Crystal; Symmetry; Case; Functional; ρλ figure of merit for c-axis transport [10⁻¹⁶ Ω m²]
hexagonal WSnS2Se2; P-6m2; -; PBE+D3(BJ); 6539
hexagonal WC; -; P = 8 GPa; GGA-PBE; 28.81